Computed values

compound & symmetry & method & electronic density of states at the Fermi level N(E_F) [per eV per atom] \\
\hline
Mn-Rh compound MnRh5 & Amm2 & r2SCAN & 1.38 \\
Sc6Ge2SbS3 & C2/m & r2SCAN & 0.23 \\
Ba-Ag-Au-Bi compound Ba2AgAu6Bi & C2/m & r2SCAN & 0.33 \\
Mg3Pd4Zn4 & I4/mmm & r2SCAN & 0.32 \\